{"compound": "HfZrO4", "space_group": "Pc", "system": "substitutional Mg on the Hf site (Mg_Hf), net spin 0 μB at charge 0 and 1 μB at charge -1", "method": "DD-r2SCAN", "remark": "the same atoms are lower as another defect; one charge is never the lowest (negative U)", "acceptor ionization energy (0/−1) [eV]": 1.85, "(0/−1) defect level below the bottom of the conduction band [eV]": 4.48}
{"compound": "proton bound to O at the 180° domain wall on (100) in tetragonal BaTiO3", "system": "with a and b clamped to SrTiO3, charge +1, defect at (0, 0.5, 0.5) of the non-polar parent's cell, one defect per 65 Å² of wall", "method": "PBEsol on r2SCAN+rVV10 geometries", "remark": "not checked against measurements; uncorrected for its images' field, which can attract the wall", "binding energy of the defect to the domain wall, positive for attraction [eV]": 0.014, "absolute energy difference between the two domains [eV]": 0.000}
{"compound": "amorphous In-Ga-Zn oxide (In:Ga:Zn = 4:1:1)", "system": "In atom (neighbours O at 2.12, 2.14, 2.15 and 2.15 Å; H at 1.81 Å; nearest metal In at 3.17 Å; 1.81 Å from the defect) at interstitial H (charge -1; as H on metal; nearest metals In at 1.8 Å, In at 2.0 Å, In at 2.4 Å, In at 3.2 Å and In at 3.6 Å)", "method": "LAK ΔSCF on r2SCAN geometries", "remark": "not checked against measurements; a learned potential made the glass; the structure isn't a minimum in HSE06; usually not the lowest form at this charge; includes a lasting rearrangement of the glass; without the cell's charged background, about 0.2 eV higher per unit of positive charge", "In 3d core-level binding energy shift relative to the In average in the defect-free film [eV]": 0.19}
{"compound": "gas-phase dissociative ionization e⁻ + AlH3(NEtMe2) → AlH3 + NEtMe2⁺ + 2 e⁻", "method": "PBE0-D3(BJ)//ωB97X-D3(BJ)", "remark": "not checked against measurements", "Eth (thermochemical, 0 K) [eV]": 8.78}